ordered In0.5Ga0.5Se0.75Te0.25 [Pm, no. 6], neutral Se vacancy (site 2 of 6), 32-atom supercell | LC-ωPBE+SOC | theoretical max. energy gap near E_F: 4.441 eV | theoretical E_LUMO − E_HOMO: 4.441 eV
yttrium nickel copper silicide (YNiCuSi2) [I-4m2, no. 119], (100) face, slab thickness = 11.8 Å | r²SCAN+rVV10 | WF: 4.35 eV
In5Al2N3As4 [R3m, no. 160] | HSE06 | D(E) averaged from about 0.4 eV below to about 0.4 eV above E_F: 0.059 states/eV per atom
platinum sesquisulfide [R-3m, no. 166], neutral S vacancy (site 3 of 3), 40-atom supercell | r²SCAN (remark: doubtful: the average over energy may be far from the value at the Fermi level itself, and can even change the other way) | D(E) averaged from about 0.4 eV below to about 0.4 eV above E_F: 0.192 states/eV per atom